Tl3IBr2 (Immm, no. 71)
functional: BEEF-vdW
remark: doubtful
electron effective mass: 0.37 m_e

Al3Sb2As (Cm)
functional: HSE06
electron effective mass: 0.14 m_e

BaCa2F6 (Immm)
functional: r²SCAN+rVV10
electron effective mass: 0.56 m_e

Pb3HgTe4 (Pm, no. 6)
functional: TM
electron effective mass: 0.31 m_e

GePbS4 (I-4, no. 82)
functional: TASK
electron effective mass: 1.05 m_e

YAgSSe (R-3m, no. 166)
functional: optB88-vdW
electron effective mass: 0.30 m_e

CsKAg2Te2 (P-3m1, no. 164)
functional: LDA
electron effective mass: 0.05 m_e

BaSrAuBi (F-43m, no. 216)
functional: HSE06
electron effective mass: 0.14 m_e

Al5N2As3 (I-4m2, no. 119)
functional: PBEsol
remark: doubtful
electron effective mass: 0.17 m_e

YLiSTe (R-3m, no. 166)
functional: BEEF-vdW
electron effective mass: 1.26 m_e

Rb3KH4 (Pm-3m, no. 221)
functional: MS1
electron effective mass: 0.54 m_e

Ba2PtO4 (Cmmm, no. 65)
functional: r2SCAN
remark: doubtful
electron effective mass: 2.36 m_e